Computed values

Ir4BaB4 [C2/m]
functional: the learned potential PET-MAD, at its own relaxed structure and not DFT's
volume in a learned potential, at its own relaxed structure: 14.67 Å³ per atom
formation energy in a learned potential, at its own relaxed structures: -0.441 eV per atom
energy above rivals in a learned potential, at its own relaxed structures: 80 meV per atom

HfGeAs2 [P21/m]
functional: the learned potential PET-MAD, at its own relaxed structure and not DFT's
volume in a learned potential, at its own relaxed structure: 19.85 Å³ per atom
formation energy in a learned potential, at its own relaxed structures: -0.515 eV per atom
energy above rivals in a learned potential, at its own relaxed structures: 97 meV per atom

GaAg3 [I4/mmm]
functional: the learned potential PET-MAD, at its own relaxed structure and not DFT's
volume in a learned potential, at its own relaxed structure: 17.02 Å³ per atom
formation energy in a learned potential, at its own relaxed structures: 0.023 eV per atom
energy above rivals in a learned potential, at its own relaxed structures: 30 meV per atom

NiCaN2 [P1]
functional: the learned potential PET-OMATPES, at its own relaxed structure and not DFT's
volume in a learned potential, at its own relaxed structure: 15.80 Å³ per atom
formation energy in a learned potential, at its own relaxed structures: -0.408 eV per atom
energy above rivals in a learned potential, at its own relaxed structures: 147 meV per atom